First-principles data

* CrN2W [Pmm2], Ta incorporated on the W sublattice (TaW), 12.5% Ta: PBEsol density of states within about 0.4 eV of the Fermi energy 0.608 states/eV per atom
* Ge2NbTi [Cmmm], Ta incorporated on the Ti sublattice (TaTi), 25% Ta: r2SCAN density of states within about 0.4 eV of the Fermi energy 0.478 states/eV per atom
* hexagonal zirconium(II) oxide [P-62m]: WC density of states within about 0.4 eV of the Fermi energy 0.101 states/eV per atom
* Mo3N4W [P-3m1], neutral N vacancy (VN) (next to 3 Mo and 3 W), 32-atom cell: r2SCAN density of states within about 0.4 eV of the Fermi energy 0.387 states/eV per atom
* As4Be3La2 [P-6m2]: PBEsol density of states within about 0.4 eV of the Fermi energy 0.214 states/eV per atom, Hill-averaged shear modulus G_H 28.24 GPa, VRH-averaged elastic modulus E 73.66 GPa, C11 110.9 GPa, C12 57.56 GPa, C13 32.45 GPa
* Hg2Li3Mg3 [P-6m2], Al incorporated on the Hg sublattice (AlHg) (site 2 of 2), 1 in 6: RPBE+D3 (remark: doubtful) density of states within about 0.4 eV of the Fermi energy 0.335 states/eV per atom
* ThWB4 [Cmmm]: r2SCAN+SOC density of states within about 0.4 eV of the Fermi energy 0.300 states/eV per atom
* delta3-molybdenum mononitride, W incorporated on the Mo sublattice (WMo) (site 2 of 2), 1 in 16: r2SCAN+rVV10 density of states within about 0.4 eV of the Fermi energy 0.364 states/eV per atom
* VMn [Pm-3m], neutral Mn vacancy, 32-atom cell: PW91 (remark: doubtful: the average over energy may be far from the value at the Fermi level itself, and can even change the other way) density of states within about 0.4 eV of the Fermi energy 0.526 states/eV per atom
* TiAl2GaO6 [R3]: PBE (remark: doubtful) density of states within about 0.4 eV of the Fermi energy 0.331 states/eV per atom, spin polarization near E_F 98.50 %
* Ge2S4Se4SiSn [Pm], neutral S vacancy (VS) (next to 2 Ge and 1 Sn), 24-atom cell: PBE+D3(BJ) (remark: doubtful) density of states within about 0.4 eV of the Fermi energy 0.156 states/eV per atom
* Br3C4IY4, 2D form: r2SCAN density of states within about 0.4 eV of the Fermi energy 0.233 states/eV per atom
* GaLi2PTe [P4/mmm], Si incorporated on the Ga sublattice (SiGa), 25% Si: PBEsol+D3(BJ) (remark: doubtful) density of states within about 0.4 eV of the Fermi energy 0.286 states/eV per atom
* BiLa2O2 [I4/mmm], Ba incorporated on the La sublattice (BaLa), 1 in 10: r2SCAN (remark: doubtful) density of states within about 0.4 eV of the Fermi energy 0.168 states/eV per atom
* As2EuIn2 [P63/mmc]: r2SCAN (remark: doubtful) density of states within about 0.4 eV of the Fermi energy 0.328 states/eV per atom, spin polarization near E_F 82.35 %
* Si6Ti2W [C222], Mg incorporated on the Ti sublattice (MgTi), 1 in 8: PBEsol density of states within about 0.4 eV of the Fermi energy 0.317 states/eV per atom